Compound; Symmetry; Theory; Ratio of absorption cross-section to particle volume for a small sphere suspended in water at wavelengths of 400 to 700 nm [μm²/μm³]; Ratio of absorption cross-section to particle volume for a small sphere suspended in water at wavelengths of 700 to 1350 nm [μm²/μm³]
Pt4Zn3Zr; Pmma, orthorhombic; r2SCAN meta-GGA; 14; 4.0
Hf2MnPt; P4/mmm, tetragonal; r2SCAN meta-GGA; 11; 5.6
Mg2PtIn; P63/mmc; r2SCAN meta-GGA; 20; 6.9
PdSrZn6; P4/mmm, tetragonal; r2SCAN meta-GGA; 18; 2.7
MnRu2Sc; P4/mmm, tetragonal; r2SCAN meta-GGA; 14; 5.2
MgPdPt; Pm, monoclinic; r2SCAN meta-GGA; 21; 4.2
CuIn5PtSr; Imm2, orthorhombic; r2SCAN meta-GGA; 14; 3.4
As2S3SbSc6; C2/m, monoclinic; r2SCAN meta-GGA; 15; 15
Ca2Ga4InIr3; P-4m2, tetragonal; r2SCAN meta-GGA; 20; 4.5
Nb2Ni2Pt; P4/mbm; r2SCAN meta-GGA; 7.7; 4.4
IrRh2W; Amm2, orthorhombic; r2SCAN meta-GGA; 5.6; 3.0
CaPdSn4; Cmmm; r2SCAN meta-GGA; 18; 3.6
Cu4SrZn9; I4/mcm, tetragonal; r2SCAN meta-GGA; 17; 3.6
Cu2GaHf; Fm-3m, cubic; r2SCAN meta-GGA; 13; 8.2
Au10BaBi; Pmmm, orthorhombic; r2SCAN meta-GGA; 21; 4.7
Bi2Pd3S2; I2_13, cubic; r2SCAN meta-GGA; 16; 5.7
In2IrMg8; Immm, orthorhombic; r2SCAN meta-GGA; 11; 5.2
double perovskite Ba2LiO6Os; -; r2SCAN meta-GGA; 8.0; 0.19
CoTa4Zn; P4/mcc, tetragonal; r2SCAN meta-GGA; 13; 4.4
O7Rh2Sc2; Fd-3m, cubic; r2SCAN meta-GGA; 1.8; 6.6
Pd3PtSn4Sr2; P-4m2, tetragonal; r2SCAN meta-GGA; 36; 4.2
AlCa2Pt4Si3; P-4m2, tetragonal; r2SCAN meta-GGA; 28; 5.2
AgCa2Zn3; Cm, monoclinic; r2SCAN meta-GGA; 22; 4.5
Sc2MgAg; P4/mmm; r2SCAN meta-GGA; 25; 7.6